First-principles data

With HSE06 ΔSCF on r2SCAN+rVV10 geometries, we obtain for a Mo atom (bonded to 2 O and 2 Cl, and to 2 O of the surface) of intact adsorbed MoO2Cl2 on amorphous Ta$_{2}$O$_{5}$ bearing 4.7 OH groups per square nanometer (adsorbed at an areal density of 0.79/nm²) (remark: its lab check passed, but had no case like this; one small patch, and a learned potential made the glass; the surface is metastable, as it has a lower form; its calibration, in a metal, may not carry over; less sure, as electrons probably drifted into a level that the hole pulls down; functionals disagree widely; less sure for a transition metal in a compound) a Mo 3d5/2 binding energy (referenced to the vacuum level of the adsorbate-free surface, calibrated to one measured line) of 238.30 eV.
Calculations on one HCl molecule in amorphous GeS2 (at one cell's lowest site, centred 3.56 Å from the nearest atom of the undisturbed glass, closest contact H to S 2.37 Å) with PBE0-D3(BJ) on r2SCAN+rVV10 geometries (remark: not checked against measurements; a learned potential made the glass; for the intact gas, which may also react with the glass) yield a solution energy (relative to the free gas, negative if bound) of -0.47 eV.